Calculations on a nearest-neighbor V_Si–N_Si pair in diamond cubic Si (space group Fd-3m, No. 227) (charge 0, spin 1/2, about Cs symmetry, nucleus: Si with 3 Si at 2.33 to 2.34 Å, with the most spin) with hybrid DFT (HSE06) yield a spin-up minus spin-down electron count in the atom's Voronoi cell of 0.542 electrons, a s-orbital spin population in the atom's PAW sphere of 0.035 electrons, a site-projected net spin of p character (PAW sphere) of 0.178 electrons and an atomic d spin population ρd (PAW sphere) of -0.002 electrons.

Calculations on a nearest-neighbor O_i–B_C pair in 4H-SiC (4H polytype, charge 0, spin 1/2, on the hexagonal site of C, about Cs symmetry, nucleus: Si with 1 O at 1.85 Å, 3 C at 1.86 to 1.91 Å and 1 B at 2.09 Å, 2.09 Å from the atom with the most spin) with PBEsol on HSE06 geometries (remark: this charge is never the stable one) yield a spin-up minus spin-down electron count in the atom's Voronoi cell of 0.131 electrons.